Calculated properties

compound, case, method, remark, theoretical VBM–CBM gap (counting any defect levels) [eV]
planar-constrained hexagonal h-GaN with 16.7% of the cations replaced by Sc, "wz (0001) in-plane lattice, ε∥ = -1%, 1 SQS, Ga40Sc8N48", HSE06 on r2SCAN+rVV10 geometries, this method missed its lab check, 3.39
"Mg and V co-doped wurtzite AlN (16.7% and 8.33% of cation sites, respectively)", "0 GPa, Al36Mg8V4N48 quasirandom supercell, single configuration", DFT (LDA), the same calculation in HSE06 missed its lab check, 0.83
"Mg:Hf0.5Zr0.5O2 in the antipolar Pbca phase, 3.12 cation% Mg, with compensating V_O on 1.56% of O sites", "Zr16Hf15MgO63 SQS supercell, one configuration, matched to the polar phase's (111) plane at +2% biaxial strain, own lowest-energy orientation", DFT (LDA), not checked against measurements, 3.69
"Zn and Ti co-doped wurtzite GaN (8.33% and 8.33% of cation sites, respectively)", "0 GPa, Ga40Zn4Ti4N48 quasirandom supercell, single configuration", DFT (r2SCAN), the same calculation in HSE06 missed its lab check, 1.90